{"compound": "Pt3Zn2Sb", "space_group": "P-3m1", "method": "OFR2", "E_form [eV per atom]": -0.32}